Computed values

| Compound | Space group | System | Method | Remark | Result |
|---|---|---|---|---|---|
| LaSc2BiO6 | R3 | - | PBE | - | calculated lowest direct band-gap energy E_dir 3.054 eV |
| orthorhombic perovskite strontium zirconate | Pnma | uniaxial ε_[010] = -3%, ε_⊥ = 0 | LDA | doubtful | hole effective mass m_h* harmonically averaged over directions 3.164 m₀ |